formula & case & theory & remark & +1/0 trap level above the valence band edge of amorphous In$_3$GaZn$_2$O$_8$ [eV] \\
\hline
O vacancy in the vicinity of the a-In$_3$GaZn$_2$O$_8$/a-Al$_2$O$_3$ interface & 5.2 Å from interface 2 in a-Al$_2$O$_3$, coordinated by 3 Al & r2SCAN & one site in one model; one charge is only metastable; the glass itself may hold the carrier; the same calculation in HSE06 missed its lab check & 2.10 \\